Simulation summary

At the ωB97X-D3(BJ) level, the gas-phase reaction HCl + Si(NH2)3 → H + SiCl(NH2)3 (second reactant: a molecular model of a K centre, which is a threefold Si with an unpaired electron; surface modeled: silicon nitride) shows a r(Si–Cl) for the bond formed in the second product of 2.07 Å, a Si-Cl Mayer BO (bond formed, product 2) of 1.10 and a Hirshfeld charge on Si in the second product of 0.44 e.
According to ωB97X-D3(BJ), the ligand-exchange pathway from SiHCl3 + AlH3 to SiH2Cl2 + AlH2Cl in the gas phase has a length of the reacting Si–Cl bond in the first reactant of 2.03 Å, a MBO(Si–Cl) for the reacting bond in the first reactant of 1.22, a net charge on the Si atom in reactant 1 by Hirshfeld partitioning of 0.35 e, a length of the reacting Al–H bond in the second reactant of 1.59 Å, a MBO(Al–H) for the reacting bond in the second reactant of 0.95 and a q_Hirshfeld(Al) in reactant 2 of 0.49 e.
At the ωB97X-D3(BJ) level, the transition state of the gas-phase ligand exchange ReCl5 + Si2H6 → ReHCl4 + SiH3SiH2Cl (triplet path) shows a r(Si–Cl) for the bond being formed of 2.41 Å and a Mayer bond order of the forming Si-Cl bond of 0.56.
According to ωB97X-D3(BJ), the ligand-exchange pathway from SiHCl3 + Si2H6 to SiH2Cl2 + SiH3SiH2Cl in the gas phase has a length of the reacting Si–Cl bond in the first reactant of 2.03 Å, a MBO(Si–Cl) for the reacting bond in the first reactant of 1.22, a net charge on the Si atom in reactant 1 by Hirshfeld partitioning of 0.35 e, a length of the reacting Si–H bond in the second reactant of 1.49 Å, a MBO(Si–H) for the reacting bond in the second reactant of 0.95 and a Si Hirshfeld charge (reaction site, second reactant) of 0.2 e.